formula	space group	case	lab value	method	remark	result
Na<sub>2</sub>Mn<sub>3</sub>VO<sub>8</sub>	R-3m	external pressure of 8 GPa	-	WC	-	magnetic moment 0.70 μB per atom
ordered Zr<sub>0.5</sub>Hf<sub>0.5</sub>Si	Pmmm	-	-	RPBE	-	average DOS within approximately ±0.2 eV of the Fermi level 0.453 states/eV per atom; average v<sub>F</sub> 4.164 10⁵ m/s
rock-salt NiO	-	-	bulk modulus = 191 GPa	PBEsol	not the ground state	bulk modulus 188 GPa
ordered Sn<sub>0.25</sub>Ge<sub>0.75</sub>Se<sub>0.75</sub>Te<sub>0.25</sub>	Pm	ε<sub>biax</sub> = -3% in the (001) plane	-	PW91	-	computed band gap E<sub>g</sub> 0.00 eV
WO2	R3m	-	-	GW (G0W0@PBE)	-	computed direct band gap 2.334 eV
ordered TiSi<sub>0.5</sub>Ge<sub>0.5</sub>	Pmmm	+3% (001) biaxial strain, out-of-plane dimension fixed	-	LDA	doubtful	E(ε) − E(0) 27.94 meV atom⁻¹
ordered Mg<sub>0.5</sub>Zn<sub>0.5</sub>O	P4/mmm	uniaxial [100] strain of +2%	-	PBE	-	volume per atom 10.2 Å³/atom
ordered As<sub>2</sub>S<sub>1.5</sub>Se<sub>1.5</sub>	-	isolated sheet, in the Sb<sub>4</sub>S<sub>3</sub>Se<sub>3</sub> lattice	-	TPSS	doubtful	conduction band minimum below the vacuum level 5.20 eV
IrPtS<sub>2</sub>Te<sub>2</sub>	Cm	ε<sub>biax</sub> = +0.75% in the (001) plane	-	LDA	-	average DOS within approximately ±0.2 eV of the Fermi level 0.284 states/eV per atom; E(ε) − E(0) 0.873 meV atom⁻¹; mean in-plane stress σ<sub>∥</sub> (positive = tensile) 0.879 GPa
ordered W<sub>0.375</sub>Mo<sub>0.625</sub>	C2	-	-	PET-OMAD-S (machine-learned potential)	without LO-TO splitting	highest optical phonon frequency at Γ 251 cm-1
LuNi2B2C	I4/mmm	-	-	r2SCAN	-	volume per atom 10.4 Å³/atom
ScTaB<sub>4</sub>	Pmmm	ε<sub>biax</sub> = -1.5% in the (001) plane	-	PBEsol	-	average DOS within approximately ±0.2 eV of the Fermi level 0.113 states/eV per atom